Computed values

Ca2GeH2 in I4/mmm | r2SCAN+rVV10 | ΔH$_{f}$: -0.63 eV/atom
PrAu2Si2 in I4/mmm | r²SCAN | ΔH$_{f}$: -0.66 eV/atom
NbCs$_{2}$O$_{2}$N in Pnma | r2SCAN+rVV10 | ΔH$_{f}$: -1.97 eV/atom
BaIrAs in P-6m2 | r²SCAN | ΔH$_{f}$: -0.75 eV/atom
Sn$_{3}$BiAgTe$_{5}$ in R3m | r2SCAN+rVV10 | ΔH$_{f}$: -0.24 eV/atom
LiAs$_{3}$O$_{4}$Cl$_{2}$ in P1 | r²SCAN | ΔH$_{f}$: -1.34 eV/atom
VTlO$_{2}$F$_{2}$ in Pbcm | r²SCAN | ΔH$_{f}$: -2.47 eV/atom
BeHfB in Pmmm | r²SCAN | ΔH$_{f}$: -0.62 eV/atom